Simulation summary

[r2SCAN] a-Si11.9B9.9Ca9.9Al7.9O60.4 (remark: a learned potential made the glass): εs = 6.86
[r2SCAN+rVV10] a-SiPTeS (atomic ratio Si:P:Te:S = 15:15:50:20) (remark: a learned potential made the glass): density = 4.120 g/cm^3, elastic modulus = 17.5 GPa, ⟨CN⟩ = 2.48, average bond length d_avg = 2.443 angstrom, energy of formation ΔEf = -0.0995 eV/atom
[r2SCAN with HSE06's shift] amorphous Zn55Si28W17 oxide (remark: a learned potential made the glass): theoretical optical band gap Eg from the Tauc plot = 4.33 eV, RI at 633 nm = 1.828
[r2SCAN+rVV10] a-B21.2Y13.5Al7.6O46.2N11.5 (remark: a learned potential made the glass): density = 3.562 g/cm^3, elastic modulus = 91.9 GPa, cation coordination number (mean) = 4.43, average bond length d_avg = 1.933 angstrom, energy of formation ΔEf = -2.75 eV/atom
[r2SCAN with HSE06's shift] a-GeTeS (atomic ratio Ge:Te:S = 11:39:50) (remark: a learned potential made the glass; this method failed a lab check: Tauc gap, between like materials): theoretical optical band gap Eg from the Tauc plot = 0.729 eV
[r2SCAN] amorphous Co58Fe22Y20 (remark: a learned potential made the glass): density = 7.121 g/cm^3, ⟨CN⟩ = 12.1, average bond length d_avg = 2.734 angstrom, energy of formation ΔEf = 0.0212 eV/atom
[r2SCAN] FeNiCrB metallic glass (atomic ratio Fe:Ni:Cr:B = 50:22:6:22) (remark: a learned potential made the glass): density = 7.475 g/cm^3, ⟨CN⟩ = 12.0, average bond length d_avg = 2.441 angstrom, energy of formation ΔEf = 0.0212 eV/atom
[r2SCAN+rVV10] a-Si13Sb56Te31 (remark: a learned potential made the glass): density = 5.612 g/cm^3, elastic modulus = 25.6 GPa, ⟨CN⟩ = 2.93, average bond length d_avg = 2.793 angstrom, energy of formation ΔEf = 0.0854 eV/atom
[a learned potential] a-SiAsTeSe (atomic ratio Si:As:Te:Se = 11.5:24:27.7:36.8): density = 4.337 g/cm^3, atom density = 30.50 atoms/nm³, ⟨r⟩ = 2.499
[r2SCAN+rVV10] amorphous Si57Y30Mg13 oxynitride with 55% N (remark: a learned potential made the glass): density = 3.772 g/cm^3, elastic modulus = 141 GPa, cation coordination number (mean) = 4.80, average bond length d_avg = 2.023 angstrom, energy of formation ΔEf = -2.19 eV/atom
[r2SCAN+rVV10] a-AsTeSe (atomic ratio As:Te:Se = 5:13:82) (remark: a learned potential made the glass): density = 4.477 g/cm^3, elastic modulus = 13.1 GPa, ⟨CN⟩ = 2.10, average bond length d_avg = 2.435 angstrom, energy of formation ΔEf = 0.0830 eV/atom
[r2SCAN+rVV10] a-Si32.9B6.7O29N31.4 (remark: a learned potential made the glass): density = 2.693 g/cm^3, elastic modulus = 159 GPa, cation coordination number (mean) = 3.85, average bond length d_avg = 1.660 angstrom, energy of formation ΔEf = -1.81 eV/atom